* amorphous InGaZnO4 with a low mass density of 4.75 g cm⁻³, O atom (bonded to 2 In and 1 Ga; 2.72 Å from the defect) at interstitial H (charge -1; as a hydroxyl; nearest metals Ga at 2.4 Å, Ga at 2.5 Å, Zn at 2.5 Å, Zn at 3.2 Å and In at 3.4 Å): HSE06 on r²SCAN geometries (remark: such values missed their lab check; a learned potential made the glass; metals trap two of the electrons, and in HSE06 such forms are almost never as stable as charge +1; includes a lasting rearrangement of the glass) C_Q(¹⁷O) 4.68 MHz